Crystal & Symmetry & Method & Result \\
\hline
Cs2RbPdF6 & I4/mmm & HSE06 hybrid DFT & computed minimum direct band gap 2.93 eV \\
Fr2ThSe3 & No. 12 & r²SCAN+rVV10 & electric field gradient Vzz at Th -1.99 ×10²¹ V/m²; EFG asymmetry parameter η at the Th site 0.82; magnitude of the Th quadrupole coupling constant 150 MHz; maximum thorium nuclear quadrupole resonance (NQR) frequency 40.9 MHz \\
SrCaPdAu & No. 216 & r2SCAN meta-GGA & optical absorption per unit volume of a small spherical particle in water between 400 and 700 nm 29 μm²/μm³; optical absorption per unit volume of a small spherical particle in water between 700 and 1350 nm 8.7 μm²/μm³ \\
Sc2PtSi3 & Fmmm & r2SCAN meta-GGA & orbital-resolved DOS at EF for Sc 3d (eV⁻¹ per Sc atom) 0.89; orbital-resolved DOS at EF for Pt 5d (eV⁻¹ per Pt atom) 0.20; orbital-resolved DOS at EF for Si 3p (eV⁻¹ per Si atom) 0.14 \\
Ba2AuAl4Si3 & No. 115 & r2SCAN meta-GGA & interband contribution to ε2 at 3 eV 17; interband contribution to ε2 at 5 eV 6.5 \\
CoFe2F8 & I-42m & r²SCAN+U & Co 3d electron count per atom (filled states) 7.1; DOS-weighted average of E − E_VBM over occupied Co 3d states -2.14 eV; Fe 3d electron count per atom (filled states) 5.5; DOS-weighted average of E − E_VBM over occupied Fe 3d states -6.39 eV; F 2p electron count per atom (filled states) 5.7; DOS-weighted average of E − E_VBM over occupied F 2p states -3.59 eV \\
WPd6Cu5 & No. 65 & r2SCAN meta-GGA & interband contribution to ε2 at 0.5 eV 47; interband contribution to ε2 at 0.75 eV 41; interband contribution to ε2 at 1 eV 47; interband contribution to ε2 at 1.25 eV 56; interband contribution to ε2 at 1.5 eV 46; interband contribution to ε2 at 2 eV 37 \\
LaRu2Ga3 & No. 63 & r2SCAN meta-GGA & Bader volume averaged over La sites 22.7 Å³; Bader volume averaged over Ru sites 19.7 Å³; Bader volume averaged over Ga sites 15.9 Å³ \\